DFT results

## Ti4CrWAl2Ga2 in P2/m, #10, superlattice with a 2 + 2 repeat
PET-OMat-S (machine-learned potential) results
G_VRH: 59.16 GPa
Hill Young's modulus E_H: 152.7 GPa
maximum phonon frequency at Γ (simulation cell): 438.9 cm^-1
VRH Poisson's ratio: 0.290
polycrystalline longitudinal sound velocity: 5.579 km/s
transverse sound velocity v_t of the polycrystalline aggregate: 3.034 km/s